AuZr$_{2}$C (001) surface (space group Cmcm, #63), 9.3 Å film / MVS / DOS within ~0.2 eV of E$_{F}$: 0.717 states/eV per atom
GaPd$_{2}$Ba (010) surface (space group Pmmn, #59), 13.9 Å film / optPBE-vdW / DOS within ~0.2 eV of E$_{F}$: 0.487 states/eV per atom
MoZrBa$_{2}$O$_{6}$ (space group I4/mmm, #139), neutral oxygen vacancy, 30-atom cell / r²SCAN / DOS within ~0.4 eV of E$_{F}$: 0.230 states/eV per atom / spin polarisation of the electronic states near the Fermi level: 91.65 % / maximum atom-resolved spin moment: 1.470 Bohr magnetons
Be$_{2}$GeSiP$_{4}$ (space group I$\bar{4}$, #82), antimony-on-phosphorus substitution, 1 in 16 / PBEsol / substitution energy: 1.39 eV
Sc$_{8}$Si$_{3}$Te$_{4}$Se (space group R$\bar{3}$m, #166), neutral silicon self-interstitial, 32-atom cell, from the pure elements / BEEF-vdW (remark: doubtful: it includes the strain energy of another functional's geometry) / E$_{form}$: 2.57 eV
InGaSe$_{3}$ (space group Cmc2$_{1}$, #36) / r2SCAN+D3(BJ) / V/N: 25.6 Å³/atom
Ba$_{2}$Pd$_{4}$As$_{3}$Bi (space group C222, #21), silver-on-palladium substitution (site 2 of 3), 1 in 12 / OFR2 / DOS within ~0.4 eV of E$_{F}$: 0.520 states/eV per atom
YSiO (11$\bar{2}$0) surface (space group R$\bar{3}$m, #166), 3.8 Å film / HISS / E$_{vac}$ − E$_{VBM}$: 3.82 eV